[Rh(cyclo-CCHCHCHCH)(CO)2] adsorbed on the (211) surface of rhodium by rev-vdW-DF2 -> shortest bond from adsorbate Rh to surface Rh 2.66 Å, shortest bond from adsorbate C to surface Rh 1.92 Å, longest Rh-C bond length within the adsorbate 2.11 Å, longest C-C bond length within the adsorbate 1.48 Å, C-O bond length within the adsorbate 1.18 Å